Calculated properties

Formula & Symmetry & Case & Theory & Remark & Result \\
\hline
an extra Ag atom in amorphous Al2O3 & - & charge +1, mean over cells' lowest sites & r²SCAN & a learned potential made the glass & Bader charge of Ag 0.62 e; total spin moment of the cell 0.0 μ_B \\
one excess Ag atom in hydrogenated a-SiN at 20 at.% H & - & for q = 0, averaged over cells with only the lowest-energy site of each counted & r²SCAN & the glass is a bond-switching model & Bader charge of Ag 0.21 e; total spin moment of the cell 1 μ_B \\
gallium monoarsenide & - & Ag in an interstitial position, charge +1, atom: Ag with 4 Ga at 2.62 Å and 6 As at 2.88 Å, part of the defect & r²SCAN & - & ground-state q_Bader(Ag) 0.21 e \\
trigonal divanadium nitride & P-31m, no. 162 & Ag_i diffusion & r²SCAN & - & QTAIM (Bader) net atomic charge of Ag at the saddle point -0.74 e; Ag magnetic moment at the saddle point 0 μ_B; relaxation volume at the saddle point 19.7 Å^3; closest Ag-V contact in the saddle-point configuration 2.28 Å; closest Ag-N contact in the saddle-point configuration 2.39 Å \\